Calculated properties

We ran DFT (r2SCAN) on Sr2Cr4O9F2 in C2/m, No. 12 and found that its largest spin moment on one atom is 2.250 μB.
We ran DFT-PBEsol on ScNbCo2Sb2 in R3m, No. 160 (remark: doubtful: it includes the strain energy of another functional's geometry) and found that its energy of formation is -0.68 eV/atom.
When Ag9InSnBi in P3m1, No. 156 is calculated with PW91 (remark: doubtful: it includes the strain energy of another functional's geometry), the energy of formation is 0.02 eV/atom.
When ordered AlP0.25Sb0.75 in Pmm2, No. 25 (+1% biaxial strain parallel to (001)) is calculated with PET-OMat-S (machine-learned potential), the volume is 27.8 Å³/atom.
When ordered Cs0.5Li0.5TaO3 in Pmm2, No. 25 is calculated with DFT-PBEsol (remark: doubtful), the mean electron mass is 0.61 m_e.
We ran DFT-PBE on Zr4ZnGeC2 in P-6m2, No. 187 and found that its lattice constant a is 3.332 Å, its lattice constant c is 14.10 Å, its density is 6.458 g/cm³, its mean distance to the nearest neighbour is 2.468 Å, its shortest distance from C to its first shell of neighbours is 2.301 Å and its longest distance from C to its first shell of neighbours is 2.309 Å.
We ran PET-OMat-S (machine-learned potential) on Ti4SiPd in P-6m2, No. 187 and found that its bulk modulus is 127 GPa.
When LiGaS2 in P21, No. 4 is calculated with PET-OMAD-S+D3(BJ) (machine-learned potential), the bulk modulus is 47 GPa.
When Cs2SeBr6 in Fm-3m, No. 225 (uniaxially strained by +1.2% along [111]) is calculated with DFT-PBEsol, the static permittivity is 8.1.
When TaWMoAsP2 in Cm, No. 8 is calculated with MACE-MPA-0 (machine-learned potential), the energy of formation is -0.48 eV/atom.
We ran PBE+D3(BJ) on SiSe2 in Ibam, No. 72 (+1.5% biaxial (100) strain at constant perpendicular cell length) and found that its energy relative to the unstrained cell is 1.987 meV/atom and its mean in-plane stress, positive in tension is 0.855 GPa.
When PbSi5C3Ge3 in P3m1 is calculated with PET-OMAD-S (machine-learned potential), the volume is 16.6 Å³/atom.
We ran LAK on Zr2CSi in Pmmn, No. 59 (at p = 3 GPa) and found that its density of states within about 0.2 eV of the Fermi level is 0.206 states/eV per atom.
When Ti3MoRuCo in P4mm is calculated with DFT-PBE, the density of states within about 0.2 eV of the Fermi level is 0.768 states/eV per atom, the spin polarisation near the Fermi level is -7.03 % and the largest spin moment on one atom is 0.534 μB.
In the lab, Mg (P63/mmc) shows a highest zone-centre phonon of 7.23 THz (hcp, 290 K, Γ3+ mode, from force-constant fit to measured phonon data). We ran vdW-DF-cx on hcp Mg in P63/mmc, No. 194 (remark: without LO-TO splitting) and found that its top optical phonon is 264 cm-1.
When cubic perovskite SrNbO3 in Pm-3m is calculated with PET-MAD-S 1.6 (machine-learned potential), the lowest optical phonon at the zone centre (negative if imaginary) is 91.64 cm⁻¹.